| formula | symmetry | system | functional | remark | Fermi surface area summed over both spins [Å⁻²] | mean Fermi velocity [×10⁵ m/s] | density of states at the Fermi level [states/(eV atom)] |
|---|---|---|---|---|---|---|---|
| ScRh3 | Pm-3m | - | LAK | not checked against measurements | 39.8 | 5.69 | 0.809 |
| tetragonal BeTa2 | I4/mcm | - | RPBE | not checked against measurements | 25.8 | 4.12 | 0.652 |
| CsCl-type RhMg | Pm-3m | - | PBEsol | not checked against measurements | 40.2 | 7.62 | 0.540 |
| CuAu3 | Pm-3m | - | TASK | not checked against measurements | 31.2 | 12.8 | 0.263 |
| cubic Laves phase YAl2 | - | - | LAK | not checked against measurements | 16.9 | 5.36 | 0.502 |
| hexagonal Co3ZrB2 | P6/mmm | - | PBEsol | not checked against measurements; the lattice has imaginary phonons at 295 K in one or more functionals | 31.3 | 4.37 | 0.562 |
| AlB2-type ScB2 | P6/mmm | - | RPBE | not checked against measurements | 29.9 | 6.24 | 0.323 |
| orthorhombic tungsten monoboride | - | - | LAK | not checked against measurements | 42.3 | 8.33 | 0.366 |
| A15 SnMo3 | - | - | LAK | not checked against measurements | 31.1 | 6.01 | 0.542 |
| D022 Pd3Nb | - | - | HSE06 | not checked against measurements | 20.8 | 6.89 | 0.319 |
| NaCl-type yttrium monosulphide | - | - | TASK | not checked against measurements | 30.5 | 10.4 | 0.422 |
| CsCl-type PdSc | - | - | LAK | not checked against measurements | 39.0 | 7.51 | 0.589 |
| ZrSi2-type LuGe2 | - | - | RPBE | not checked against measurements | 23.3 | 8.49 | 0.391 |
| tetragonal dizirconium silicide | I4/mcm | - | r2SCAN + SOC | not checked against measurements | 15.8 | 4.96 | 0.438 |
| tetragonal AgPt5Si | P4/mmm | - | r2SCAN + SOC | not checked against measurements | 26.9 | 5.35 | 0.623 |
| cubic Ga2RhLi | Fm-3m | - | LAK | not checked against measurements | 37.0 | 9.77 | 0.330 |
| Ca2MgPd2 | Immm | - | LAK | not checked against measurements | 21.5 | 7.85 | 0.406 |
| cubic copper | Fm-3m | - | r2SCAN (VASP) | not checked against measurements | 46.5 | 11.5 | 0.286 |
| orthorhombic CuMg2 | Fddd | lattice parameters ordered a < b < c | LAK | not checked against measurements | 21.3 | 9.39 | 0.273 |
| cubic AlVNi2 | Fm-3m | - | RPBE | not checked against measurements; the lattice has imaginary phonons at 295 K in one or more functionals | 27.8 | 2.52 | 0.905 |
| D022-TiGa3 | I4/mmm | - | r2SCAN | not checked against measurements | 21.3 | 6.80 | 0.324 |
| CsCl-type nickel beryllide | - | - | PBEsol | not checked against measurements; the lattice has imaginary phonons at 295 K in one or more functionals | 42.7 | 6.26 | 0.656 |
| hexagonal Rh3Nb | P63/mmc | - | r2SCAN + SOC | not checked against measurements | 32.7 | 5.39 | 0.590 |
| tetragonal tin monophosphide | - | - | r2SCAN + SOC | not checked against measurements | 24.2 | 14.1 | 0.245 |
| rhombohedral Ni2LaSi | R-3m | - | r2SCAN | not checked against measurements | 26.0 | 5.92 | 0.547 |
| rhombohedral Pd3Ca2Ge | R-3m | - | r2SCAN + SOC | not checked against measurements | 14.8 | 7.21 | 0.266 |
| RhBe | Pm-3m | - | HSE06 | not checked against measurements | 49.0 | 11.4 | 0.282 |
| orthorhombic PtSi | Pnma | - | TASK | not checked against measurements; the lattice has imaginary phonons at 295 K in one or more functionals | 18.6 | 8.91 | 0.214 |
| AlTi2C MAX phase | P63/mmc | - | RPBE | not checked against measurements | 17.7 | 4.86 | 0.330 |
| LiPd | P-6m2 | - | r2SCAN | not checked against measurements | 25.7 | 9.60 | 0.257 |
| C49 titanium disilicide | Cmcm | - | r2SCAN | not checked against measurements | 13.4 | 5.11 | 0.249 |
| L12 scandium trialuminide | Pm-3m | - | LAK | not checked against measurements | 23.2 | 9.75 | 0.283 |